{"formula": "HfPt2Si2 (hafnium platinum silicide)", "sg": "I4/mmm", "case": "V_{Si}^0 center, 25-site supercell, all Δμ = 0 relative to the elemental phases", "xc": "DFT (PBEsol)", "E_form [eV]": 0.95}
{"formula": "La-Y-Pt-Ga compound La2YPt4Ga3", "sg": "C222", "case": "V_{Pt}^0 center (site 3 of 3), 30-site supercell, all Δμ = 0 relative to the elemental phases", "xc": "HSE06 hybrid DFT", "remark": "doubtful: it includes the strain energy of another functional's geometry", "E_form [eV]": 2.65}
{"formula": "Na3LaCl6", "sg": "R-3", "case": "neutral Na interstitial, 30-atom cell, from the pure elements", "xc": "r2SCAN+D3(BJ)-ATM", "E_form [eV]": 0.29}
{"formula": "Ba2LaTaO6 (barium lanthanum tantalum oxide)", "sg": "R-3", "case": "La_{Ba}^0 center, 30-site supercell, all Δμ = 0 relative to the elemental phases", "xc": "DFT-LDA", "remark": "doubtful: it includes the strain energy of another functional's geometry", "E_form [eV]": 0.74}
{"formula": "HfIr3B4 (hafnium iridium boride)", "sg": "P-3", "case": "V_{Hf}^0 center, 48-site supercell, all Δμ = 0 relative to the elemental phases", "xc": "r2SCAN meta-GGA", "E_form [eV]": 2.33}
{"formula": "Ti-Nb-Ru-Al compound Ti2NbRu6Al3", "sg": "C2/m", "case": "Ti_{Ru}^0 center (next to 4 Al, 1 Nb and 3 Ti), 24-site supercell, all Δμ = 0 relative to the elemental phases", "xc": "DFT (PBEsol)", "E_form [eV]": 0.75}
{"formula": "AsP3", "sg": "R3", "case": "P_{i}^0 center, supercell of 36 atoms, under phosphorus-rich conditions", "xc": "SevenNet-l3i5 (machine-learned potential)", "E_form [eV]": 0.95}
{"formula": "Cs2KRhF6 (cesium potassium rhodium fluoride)", "sg": "Fm-3m", "case": "V_{Cs}^0 center, 40-site supercell, all Δμ = 0 relative to the elemental phases", "xc": "HSE06 hybrid DFT", "remark": "doubtful: it includes the strain energy of another functional's geometry", "E_form [eV]": 5.10}
{"formula": "BaPt2P2", "sg": "I4/mmm", "case": "neutral Ba vacancy, 25-atom cell, from the pure elements", "xc": "PET-OMAD-S (machine-learned potential)", "E_form [eV]": 3.92}
{"formula": "Y2IrNi3Ga4", "sg": "P-4m2", "case": "neutral Ga vacancy (site 3 of 3), 30-atom cell, from the pure elements", "xc": "HSE06 hybrid DFT", "remark": "doubtful: it includes the strain energy of another functional's geometry", "E_form [eV]": 2.06}
{"formula": "Pb8SSe7", "sg": "Pmmm", "case": "S_{Se}^0 center (site 3 of 4), 32-site supercell, all Δμ = 0 relative to the elemental phases", "xc": "DFT (PBEsol)", "E_form [eV]": 0.02}
{"formula": "HgZn4S5 (mercury zinc sulfide)", "sg": "I-4", "case": "V_{S}^0 center (next to 1 Hg and 3 Zn), 30-site supercell, all Δμ = 0 relative to the elemental phases", "xc": "HSE06 hybrid DFT", "remark": "doubtful: it includes the strain energy of another functional's geometry", "E_form [eV]": 2.40}
{"formula": "Zn6S3SeTe2", "sg": "Cm", "case": "V_{S}^0 center (site 1 of 3), 24-site supercell, all Δμ = 0 relative to the elemental phases", "xc": "HSE06 hybrid DFT", "remark": "doubtful: it includes the strain energy of another functional's geometry", "E_form [eV]": 3.65}
{"formula": "Zr8Ga4CN3", "sg": "P-3m1", "case": "neutral Ga-on-Zr antisite (site 3 of 4), 48-atom cell, from the pure elements", "xc": "DFT (PBEsol)", "E_form [eV]": 3.03}
{"formula": "Fe-Co-Pt compound Fe3Co4Pt", "sg": "I4/mmm", "case": "Co_{Pt}^0 center, 32-site supercell, all Δμ = 0 relative to the elemental phases", "xc": "r2SCAN meta-GGA", "E_form [eV]": 0.23}
{"formula": "Hf2SnSb3", "sg": "P-4m2", "case": "neutral Sb vacancy (5-fold site), 24-atom cell, from the pure elements", "xc": "r2SCAN meta-GGA", "E_form [eV]": 2.45}
{"formula": "ScZn3GaO6 (scandium zinc gallium oxide)", "sg": "R3m", "case": "V_{O}^0 center (site 1 of 6), 33-site supercell, all Δμ = 0 relative to the elemental phases", "xc": "DFT-LDA", "remark": "doubtful: it includes the strain energy of another functional's geometry", "E_form [eV]": 4.54}
{"formula": "GaAl6PAs6", "sg": "R3m", "case": "V_{Al}^0 center (site 3 of 6), 42-site supercell, all Δμ = 0 relative to the elemental phases", "xc": "r2SCAN meta-GGA", "E_form [eV]": 4.62}
{"formula": "Hf-Ru-Ga compound Hf6RuGa2", "sg": "P-62m", "case": "V_{Hf}^0 center (14-fold site), 27-site supercell, all Δμ = 0 relative to the elemental phases", "xc": "DFT (PBEsol)", "E_form [eV]": 2.79}
{"formula": "SrPb2O2Cl2", "sg": "C2/m", "case": "Pb_{Sr}^0 center, 28-site supercell, all Δμ = 0 relative to the elemental phases", "xc": "r2SCAN+rVV10", "E_form [eV]": 4.28}
{"formula": "SrCuO6I", "sg": "P312", "case": "neutral I interstitial, 27-atom cell, from the pure elements", "xc": "r2SCAN+D3(BJ)-ATM", "E_form [eV]": 2.60}
{"formula": "Ta4Nb4CN3", "sg": "P3m1", "case": "V_{N}^0 center (site 1 of 3), 48-site supercell, all Δμ = 0 relative to the elemental phases", "xc": "BEEF-vdW", "remark": "doubtful: it includes the strain energy of another functional's geometry", "E_form [eV]": 2.49}
{"formula": "Ru-Fe-Ga compound RuFe2Ga", "sg": "F-43m", "case": "V_{Ru}^0 center, 32-site supercell, all Δμ = 0 relative to the elemental phases", "xc": "DFT (PBEsol)", "E_form [eV]": 0.84}
{"formula": "La2Ag3CuAl4", "sg": "P-4m2", "case": "neutral La-on-Al antisite (site 1 of 3), 40-atom cell, from the pure elements", "xc": "MS-B86bl", "remark": "doubtful: it includes the strain energy of another functional's geometry", "E_form [eV]": 1.17}
{"formula": "In6NPAs4", "sg": "Pm", "case": "V_{As}^0 center (site 2 of 4), 24-site supercell, all Δμ = 0 relative to the elemental phases", "xc": "r2SCAN+D4", "E_form [eV]": 2.40}
{"formula": "Ti-Pt-Pd compound TiPtPd", "sg": "Pnma", "case": "Ti_{Pd}^0 center, 24-site supercell, all Δμ = 0 relative to the elemental phases", "xc": "PET-OMAD-S (machine-learned potential)", "E_form [eV]": 0.51}
{"formula": "Sc6In2O (scandium indium oxide)", "sg": "Fm-3m", "case": "V_{O}^0 center, 36-site supercell, all Δμ = 0 relative to the elemental phases", "xc": "DFT-LDA", "remark": "doubtful: it includes the strain energy of another functional's geometry", "E_form [eV]": 6.92}
{"formula": "HCrO2", "sg": "Cc", "case": "V_{H}^0 center, 32-site supercell, all Δμ = 0 relative to the elemental phases", "xc": "HSE06 hybrid DFT", "remark": "doubtful: it includes the strain energy of another functional's geometry", "E_form [eV]": 2.47}
{"formula": "SnZnSe2 (tin zinc selenide)", "sg": "Pmmn", "case": "H_{i}^0 center, 32-site supercell, all Δμ = 0 relative to the elemental phases", "xc": "HSE06 hybrid DFT", "remark": "doubtful: it includes the strain energy of another functional's geometry", "E_form [eV]": 1.93}
{"formula": "Sr2Cu4SnGe3 (strontium copper tin germanide)", "sg": "P-4m2", "case": "V_{Cu}^0 center (site 2 of 3), 30-site supercell, all Δμ = 0 relative to the elemental phases", "xc": "r2SCAN meta-GGA", "E_form [eV]": 0.99}
{"formula": "Cs2PdCuCl6", "sg": "I4/mmm", "case": "neutral Cl vacancy (next to 1 Cu and 1 Pd), 30-atom cell, from the pure elements", "xc": "PET-OMat-S (machine-learned potential)", "E_form [eV]": 1.22}
{"formula": "Pd-Ni-Cu-In compound PdNiCuIn2", "sg": "P3m1", "case": "Cu_{Pd}^0 center (next to 3 Cu, 5 In and 3 Ni), 30-site supercell, all Δμ = 0 relative to the elemental phases", "xc": "PET-OMat-S (machine-learned potential)", "E_form [eV]": 0.73}